Calculated properties

SnZrHfSe6 (space group R3, No. 146) | HSE06+D3(BJ) | computed band gap 0.48 eV
ordered W0.125Mo0.875 (space group Cmmm, No. 65) | r2SCAN | computed band gap 0.00 eV
ZnCoSr2O2Se2 (space group P3m1, No. 156), uniaxially strained by -1.5% along [11-20] | r2SCAN (remark: not the ground state) | computed band gap 0.98 eV
LuYLa2O6 (space group P2_1/c, No. 14) | PBE0 (remark: doubtful: the step to a band edge, which was taken from another method's bands, may not hold here) | computed band gap 7.04 eV
Nb6CN2 (space group P312, No. 149) | HSE12 | computed band gap 0.00 eV
AgZn2Lu3Li3 (space group P-62m, No. 189) | PBEsol | computed band gap 0.00 eV
Lu2NSeF (space group C2/m, No. 12) | PBEsol | computed band gap 1.78 eV
Ag2Au3Ba (space group P6/mmm, No. 191) | HSE06 | computed band gap 0.00 eV
Zn7Se6Te (space group R3m, No. 160) | HSE06 | computed band gap 1.37 eV
ordered ZnSe0.5Te0.5 (space group I-42d, No. 122) | BEEF-vdW | computed band gap 0.97 eV [experiment: ZnSe0.5Te0.5 (alloy, F-43m): band gap 2.3 eV]
ordered Sn0.25Si0.125Ge0.625 (space group Cm, No. 8) | HSE06 | computed band gap 0.36 eV
CaPdO3 (space group R-3) | HSE06 | computed band gap 3.08 eV